Q: What does LDA give for the (11-20) Ge2STe surface (space group R3m) (t_film = 8.0 Å)?
A: The IP is 4.97 eV.

Task: estimate the GGA-PBE result for the (010) surface of M'-YTaO4 (space group P2/c) (11.1 Å film).
Answer: IP 7.53 eV

Experimentally, KCl (Fm-3m) has an ionisation energy of 8.72 eV (photoelectric threshold).
Task: estimate the GGA-PBE result for the (110) B2 muriate of potash surface (t_film = 13.6 Å).
Answer: IP 5.57 eV

Q: What does r²SCAN give for the (11-20) surface of In2GaTe2Se (space group P3m1) (8.4 Å film)?
A: The IP is 4.68 eV.

Q: What does GGA-PBE give for a nanosheet of Hf3S4Se2?
A: The IP is 5.80 eV.

Q: What does rev-vdW-DF2 give for a nanosheet of Sn2HfS5Se (space group Cm) (1 layer thick)?
A: The IP is 6.40 eV.

When SnO (P4/nmm) is measured, the ionisation energy is 4.65 eV (film, p-type, measured in air, photoelectron spectroscopy in air).
Task: estimate the optB88-vdW result for a sheet of alpha-SnO (space group P4/nmm) (3 layers).
Answer: IP 4.39 eV

Q: What does LDA give for a (001)-oriented surface of Na3SbS4 (sodium tetrathioantimonate) (space group I-43m) (t_film = 7.1 Å)?
A: The IP is 6.32 eV.